DFT results

formula & case & functional & remark & result \\
\hline
amorphous Si3N4 with 4.3 NH2 and 4.3 NH per nm² & reaction [C2H4S2]H* + MoO2Cl2 → [C2H4S2]MoO2Cl* + HCl at a full inhibitor layer of 1,2-ethanedithiol (bound by ethanedithiol + NH2* → C2H5S2* + NH3; 3.4 per nm²), 1.16 nm² cell & HSE06-D3(BJ)//r2SCAN+rVV10 & not checked against measurements; its edge-sharing tetrahedra may be unusually reactive; one patch of a glass that a learned potential made; the reference layer relaxed to a lower form; the slab has a lower form & ΔE$_{TS}$ (vs. separated reactants) 0.14 eV; activation energy from the adsorbed state 0.90 eV; energy change of reaction from isolated reactants to adsorbed products -0.55 eV; overall reaction energy, separated reactants to separated products -0.20 eV \\
bare TiN(100) & reaction [C4H9S]* + WF6 → F* + [C4H9S]WF5 at a full inhibitor layer of butanethiol (bound by BuSH → C4H9S* + ½ H2; 5.6 per nm²), 1.78 nm² cell & rev-vdW-DF2//r2SCAN+rVV10 & not checked against measurements; from a constrained structure, not a true saddle; the constraint may raise the top; the reference layer relaxed to a lower form; the top may be a constrained point on the way into the layer & ΔE$_{TS}$ (vs. separated reactants) 1.60 eV \\
clean (110) surface of tungsten & reaction MoOCl4 → MoOCl3* + Cl* at a full inhibitor layer of trimethoxy(propyl)silane (bound by Si(nPr)(OMe)3 → SiC5H13O2* + CH2O* + ½ H2; 2.0 per nm²), less one molecule per cell,, 1.48 nm² cell & r2SCAN+rVV10 & not checked against measurements; an unconfirmed saddle; other bonds change too; the reference layer relaxed to a lower form & ΔE$_{TS}$ (vs. separated reactants) -6.51 eV; activation energy from the adsorbed state 0.04 eV \\
a-SiO$_{2}$ (4.1 OH/nm²) & reaction O-H* + HfCl4 → O-HfCl3* + HCl at a full inhibitor layer of benzotriazole (bound by benzotriazole + OH* → C6H4N3* + H2O; 2.1 per nm²), 1.45 nm² cell & optB88-vdW//r2SCAN+rVV10 & not checked against measurements; one patch of a glass that a learned potential made; the slab has a lower form & ΔE$_{TS}$ (vs. separated reactants) -0.33 eV; activation energy from the adsorbed state 0.84 eV; inhibitor-induced shift in transition-state energy (inhibited minus uninhibited surface, each at its best site) 0.36 eV; energy change of reaction from isolated reactants to adsorbed products -0.40 eV; overall reaction energy, separated reactants to separated products -0.18 eV \\
clean (0001) surface of ruthenium & reaction [C4H9S]* + Hf(MeCp)2Me(OMe) → Me* + [C4H9S]Hf(MeCp)2(OMe) (Hf(MeCp)2Me(OMe) = methoxo(methyl)bis(methylcyclopentadienyl)hafnium) at a full inhibitor layer of butanethiol (bound by BuSH → C4H9S* + ½ H2; 5.7 per nm²), less one molecule per cell,, 1.57 nm² cell & rev-vdW-DF2//r2SCAN+rVV10 & not checked against measurements; from a constrained structure, not a true saddle & ΔE$_{TS}$ (vs. separated reactants) 3.47 eV; activation energy from the adsorbed state 4.15 eV \\
a-Al$_{2}$O$_{3}$ (7.2 OH/nm²) & reaction O-H* + Mo(NtBu)2(NMe2)2 → O-Mo(NtBu)2(NMe2)* + HNMe2 (Mo(NtBu)2(NMe2)2 = bis(tert-butylimido)bis(dimethylamido)molybdenum) at a full inhibitor layer of acetylacetone (enol) (bound by Hacac + OH* → C5H7O2* + H2O; 3.6 per nm²), less one molecule per cell,, 1.11 nm² cell & r2SCAN+rVV10 & not checked against measurements; a lower path may exist; one patch of a glass that a learned potential made; the slab has a lower form & ΔE$_{TS}$ (vs. separated reactants) 0.85 eV; inhibitor-induced shift in transition-state energy (inhibited minus uninhibited surface, each at its best site) 2.03 eV \\
a-TiO$_{2}$ (4.1 OH/nm²) & reaction [C5H5N]H* + Hf(NMe2)4 → [C5H5N]Hf(NMe2)3* + HNMe2 (Hf(NMe2)4 = tetrakis(dimethylamido)hafnium) at a full inhibitor layer of pyridine (bound by pyridine + H* → C5H6N*; 1.4 per nm²), 1.46 nm² cell & HSE06-D3(BJ)//r2SCAN+rVV10 & not checked against measurements; a lower path may exist; one patch of a glass that a learned potential made; the reference layer relaxed to a lower form; the top may be a constrained point on the way into the layer & ΔE$_{TS}$ (vs. separated reactants) -0.61 eV \\
hydroxylated monoclinic HfO$_{2}$($\bar{1}$11) surface with terminal and bridging OH densities of 2.3 and 2.3 nm⁻², respectively & reaction O-H* + ZrCl4 → O-ZrCl3* + HCl (first ligand exchange), 1.31 nm² cell & rev-vdW-DF2//r2SCAN+rVV10 & r2SCAN+rVV10 missed its lab check on barriers; a lower path may exist & relative energy of the transition state (zero = separated reactants) -1.43 eV; E$_{b}$,rev from an intermediate state 0.93 eV \\
amorphous Ta2O5 with 4.7 OH per nm² & reaction [C2H3O2]* + MoCl5 → Cl* + [C2H3O2]MoCl4* at a full inhibitor layer of acetic acid (bound by AcOH + OH* → C2H3O2* + H2O; 3.9 per nm²), 1.27 nm² cell & rev-vdW-DF2//r2SCAN+rVV10 & not checked against measurements; from a constrained structure, not a true saddle; one patch of a glass that a learned potential made; the slab has a lower form & ΔE$_{TS}$ (vs. separated reactants) -0.64 eV; activation energy from the adsorbed state 0.63 eV \\
Si0.5Ge0.5(100)-(2×1), with one Cl on each dimer atom & reaction Cl* + Ge2H6 → H* + GeH2(GeH3)Cl, 1.22 nm² cell & optB88-vdW//r2SCAN+rVV10 & r2SCAN+rVV10 missed its lab check on barriers; a lower path may exist; one random arrangement of the alloy & ΔE$_{TS}$ (vs. separated reactants) 0.92 eV \\